{"compound": "LaYC2I2", "space_group": "Cm", "system": "+3.6% biaxial strain in the (001) plane", "method": "PBE+D3(BJ)", "density of states within about 0.2 eV of the Fermi level [states/eV per atom]": 0.315, "energy relative to the unstrained cell [meV/atom]": 14.67, "mean in-plane stress, positive in tension [GPa]": 2.650}
{"compound": "MoSnS3Se", "space_group": "P3m1, #156", "method": "rVV10", "lowest optical phonon at the zone centre (negative if imaginary) [cm⁻¹]": 26.32}
{"compound": "aluminium oxychloride", "space_group": "Pmmn, #59", "system": "-1% uniaxial strain parallel to [100]", "method": "PBE+D3(BJ)", "energy relative to the unstrained cell [meV/atom]": 0.934, "uniaxial stress, positive in tension [GPa]": -1.892}
{"compound": "zirconium silicon telluride", "space_group": "P4/nmm, #129", "method": "PET-OMAD-S+D3(BJ) (machine-learned potential)", "lowest optical phonon at the zone centre (negative if imaginary) [cm⁻¹]": 100.4}
{"compound": "lanthanum tantalate", "space_group": "P-4m2, #115", "method": "DFT-LDA", "theoretical smallest direct gap [eV]": 2.615}
{"compound": "MoCu", "space_group": "P4/mmm, #123", "method": "GGA-PBEsol", "density of states within about 0.2 eV of the Fermi level [states/eV per atom]": 0.683, "mean Fermi velocity [10⁵ m/s]": 5.655}
{"compound": "CdSnMoO6", "space_group": "P312, #149", "method": "PBE0@PBE", "theoretical band gap [eV]": 4.28}
{"compound": "Pb3S2Se", "space_group": "I4/mmm", "system": "+2.4% biaxial strain in the (001) plane, other dimensions held", "method": "GGA-PBEsol", "hole mass (harmonic mean over directions) [m_e]": 0.160}
{"compound": "MgInSe2I", "space_group": "P2/m, #10", "method": "PET-OMat-S+D3(BJ) (machine-learned potential)", "volume [Å³/atom]": 28.1}
{"compound": "NiCuZn2", "space_group": "Pmmm, #47", "method": "r2SCAN meta-GGA", "energy of formation [eV/atom]": -0.17}
{"compound": "corundum vanadium(III) oxide", "method": "rSCAN", "remark": "doubtful", "density of states within about 0.2 eV of the Fermi level [states/eV per atom]": 0.504, "spin polarisation near the Fermi level [%]": 36.74}
{"compound": "CaSrNF", "space_group": "R3m", "system": "+1% biaxial strain in the (0001) plane, other dimensions held", "method": "vdW-DF-cx", "theoretical band gap [eV]": 1.82}
{"compound": "TiSi3O8", "space_group": "R-3m, #166", "system": "-0.75% biaxial strain parallel to (11-20)", "method": "rigid-ion Morse (force field)", "volume [Å³/atom]": 18.1}
{"compound": "ordered InGa0.5Al0.5S3", "space_group": "Cm, #8", "method": "HSE06@PBE", "theoretical band gap [eV]": 2.28}
{"compound": "TaSnS4", "system": "2D slab, constrained to the TaSnSe4 lattice", "method": "DFT-LDA", "work function [eV]": 5.99}
{"compound": "ordered InAs0.75P0.25", "space_group": "P-43m, #215", "method": "DFT-LDA", "Vickers hardness (empirical estimate) [GPa]": 4.357, "longitudinal speed of sound in a polycrystal [km/s]": 4.273, "transverse speed of sound in a polycrystal [km/s]": 2.288, "elastic Debye temperature [K]": 253.8}